Formula	Symmetry	System	Functional	Remark	Surface energy [J m-2]
LiTeBr₄(111) surface	P1̄	-	r²SCAN+rVV10	perhaps lowered by a distortion	0.17
Cu₃PSe₂S₂(010) surface	Pmn2₁	-	DFT (r2SCAN)	-	0.30
Zr3P	P42/n	(101) surface	DFT (PBEsol)	-	1.98
Ni₂HfGe(111) surface	Fm3̄m	nonmagnetic calculation	DFT (r2SCAN)	-	1.70
LaMgPd(202̄1) surface	P6̄2m	-	DFT (r2SCAN)	-	0.98
Cu₁₆Cd₇FeSn₈Te₁₆S₁₆(001) surface	Fmm2	-	r²SCAN+rVV10	-	0.64
Cs2Te2	Pbam	(110) surface	DFT (r2SCAN)	-	0.19
LiZrGe(111) surface	P4/nmm	-	DFT (r2SCAN)	-	1.15
Zr₁₅GeO₃₂(111) surface	P1	-	DFT (r2SCAN)	-	1.19
TbHf₂Co₉(0001) surface	R3̄m	-	DFT (r2SCAN)	-	2.19
Cs₆OBr₄(101̄1) surface	R3̄c	-	r²SCAN+rVV10	-	0.25
CaCu5-type YCu₅(303̄1) surface	P6/mmm	-	DFT (r2SCAN)	-	1.57
CaSc5Pd6	Cmmm	(100) surface	DFT (r2SCAN)	-	1.18
V₄Al₂CN(101̄0) surface	P3̄m1	-	DFT (r2SCAN)	-	2.10
CsSCN(001) surface	Pnma	-	DFT (r2SCAN)	-	0.13
Hf₄FeSn₂(110) surface	I4/mcm	-	DFT (r2SCAN)	-	1.22